Within r2SCAN shifted to the HSE06 gap, δ-Ho₂Si₂O₇ (Pnma, No. 62) (remark: 4f levels left out) is found to have an onset of direct absorption at 1 per μm of 7.58 eV, a computed onset above band gap of 0.64 eV, an onset of direct absorption at 10 per μm of 8.22 eV, a direct absorption at 589 nm of 0.00 per μm and an efficiency of an ideal solar cell 0.5 μm thick by direct absorption of 0.0 %.